r²SCAN+rVV10 run on hydroxylated monoclinic HfO2(001) (bridging OH density 7.6 nm⁻²), band of the O-H stretch of hydrogen-bonded OH bonded to two Hf (the highest in wavenumber of 3 such; one mode per cell) at the reacting site before the step O-H* + (O)2HfCl2* → (O)3HfCl* + HCl (earlier: HfCl4 binds at O-H and loses Cl as HCl, then the grafted group loses Cl as HCl to another O-H; one surface proton had also moved), simulation cell of 1.1 nm² (remark: such values missed their lab check in r2SCAN+rVV10; rough for a hydrogen-bonded group) finished: anharmonic wavenumber (Morse estimate) = 3108 cm-1
r²SCAN+rVV10 run on α-cristobalite SiO2(101) with 4.9 single silanols per nm², band of the O-H stretch of weakly hydrogen-bonded OH bonded to Si (2 modes per cell) at the reacting site after the step Ta-O-H* + HfCl4 → Ta-O-HfCl3* + HCl (earlier: TaCl5 binds at O-H and loses Cl as HCl, then H2O replaces the grafted group's Cl with OH, releasing HCl (four times)), 1.6 nm² cell (remark: such values missed their lab check in r2SCAN+rVV10; the product may have lower forms; rough for a hydrogen-bonded group) finished: anharmonic wavenumber (Morse estimate) = 3522 cm-1
r²SCAN+rVV10 run on β-Si3N4(0001) covered with NH2 (6.0 nm⁻²) and NH (6.0 nm⁻²), band of the N-H stretch of weakly hydrogen-bonded NH2 bonded to Hf and Si (the lower in wavenumber of 2 such; one mode per cell) at the reacting site after the step N-H* + HfI4 → N-HfI3* + HI, simulation cell of 1.5 nm² (remark: such values missed their lab check in r2SCAN+rVV10; the product may have lower forms; rough for a hydrogen-bonded group) finished: anharmonic wavenumber (Morse estimate) = 3088 cm-1